First-principles data

With optB88-vdW, we obtain for the (1 0 0) surface of ordered Ga₀.₈Al₀.₂As [Imm2] (film thickness 8.1 Å) (remark: doubtful: it includes the strain energy of another functional's geometry) a surface energy of 0.8 J/m2. With DFT (PBEsol), we obtain for the (100) surface of Ir2Si [Pnma] (13.1 Å film) a surface energy of 2.7 J/m2. Calculations on the (1 0 0) surface of Cu₈In [I4/mmm] (film thickness 15.5 Å) with r²SCAN+D3(BJ) yield a surface energy of 2.1 J/m2. With HSE12s, we obtain for the (010) surface of RuBiSb [P21/c] (6.8 Å film) an electron affinity of 4.5 eV. Calculations on the (1 0 0) surface of Fe₂IrRh₆ [C2/m] (film thickness 12.4 Å) with DFT (r2SCAN) yield a density of states within about 0.2 eV of the Fermi level of 1.150 states/eV per atom, a spin polarisation near the Fermi level of 13.17 % and a largest spin moment on one atom of 3.314 μB. With optB88-vdW, we obtain for a neutral hydrogen interstitial in PdCuTe₄ [P2/m] (simulation box of 24 atoms) a density of states within about 0.4 eV of the Fermi level of 0.513 states/eV per atom. With WC, we obtain for the (1 0 1) surface of Ti₄RuPd [P4/mmm] (film thickness 8.7 Å) a density of states within about 0.2 eV of the Fermi level of 0.963 states/eV per atom. With HSEsol, we obtain for a neutral gallium antisite on the rhodium site in Mg₂RhGa [P6₃/mmc] (simulation box of 32 atoms) a density of states within about 0.4 eV of the Fermi level of 0.360 states/eV per atom. Calculations on CoPt3Ni3 [Imm2] with HISS yield a net moment of 0.9 μB/atom. Calculations on CaMgC₃ [Pmn2₁] with hybrid DFT (HSE06) yield a volume of 15 Å³/atom. With hybrid DFT (HSE06), we obtain for a neutral vacancy on the potassium sublattice (site 1 of 2) in K₃Ta₂PbO₉ [P3̄m1] (30-atom supercell, elemental reference states) (remark: doubtful: it includes the strain energy of another functional's geometry) a defect formation energy of 5.6 eV. Calculations on ordered Ba₀.₅Sr₀.₅TaNO₂ [Cm] with hybrid DFT (HSE06) (remark: doubtful) yield an energy of formation of -2.5 eV/atom. With PET-MAD-S 1.6 (machine-learned potential), we obtain for ordered ScRu₂Ga₀.₅Al₀.₂₅In₀.₂₅ [I4/mmm] a transverse speed of sound in a polycrystal of 2.742 km/s and an elastic Debye temperature of 369.1 K. With r²SCAN+SOC, we obtain for P substituting for Se (next to 1 Ge, 3 Li and 2 Zr) in Li2GeZrSe4 [P2/m] (1 in 16) (remark: doubtful: it includes the strain energy of another functional's geometry) a substitution energy of 1.4 eV. With DFT (PBEsol), we obtain for germanium at the aluminum position (site 3 of 4) in In₃Al₄P₆As [Cm] (1 of 12 replaced) (remark: doubtful) a substitution energy of 1.7 eV. With r²SCAN+rVV10, we obtain for arsenic at the selenium position (site 2 of 3) in TiMo₃S₅Se₃ [Cm] (1 of 6 replaced) a density of states within about 0.4 eV of the Fermi level of 0.472 states/eV per atom.